Calculated properties

With PBEsol+D3, we obtain for Ga4AlIn3N8 (R-3m) (remark: doubtful: it includes the strain energy of another functional's geometry) a ΔHf of -0.38 eV/atom.
Calculations on an Al-on-Sn substitution (AlSn) (9-fold site) in NaSn5 (No. 113) (1-in-20 replacement) with DFT-r2SCAN yield a unit-cell parameter a of 6.275 Å, a c of 9.067 Å, a mean distance between the dopant and its 9 nearest neighbours of 3.280 Å and a change in average atomic volume of -1.012 %.